First-principles data

CdZn5S6 [P-4m2, #115] by GGA-PBEsol -> mean atomic volume 20.0 A^3/atom
TiSiN2O [Cc, #9] by SCAN0 -> theoretical bandgap 4.75 eV
Ga4NPAs2 [P-42m] by r²SCAN -> ΔE_f -0.32 eV/atom
KRhSe2 [R3m, #160] by r²SCAN -> ΔE_f -0.87 eV/atom
Sc2InN3 [Cmcm, #63] by HSE -> theoretical bandgap 1.75 eV
ZnIn2SiO6 [R-3, #148] by LDA -> theoretical direct band gap 1.792 eV
InAuSb2 [Pmm2, #25], on the lattice of InGaSb2 by mBEEF (remark: doubtful: the cells may differ in a second way, such as a distortion that only some of them made, so their differences needn't come from the stated change) -> mean density of states in a window of roughly ±0.2 eV centred on E_F 0.437 states/eV per atom, mean magnitude of the group velocity on the Fermi surface 9.355 10⁵ m/s
Cd3ZnSe4 [Amm2, #38] by vdW-DF2 (remark: doubtful: the gap is so narrow that the bands may be crossed or inverted) -> theoretical direct band gap 0.063 eV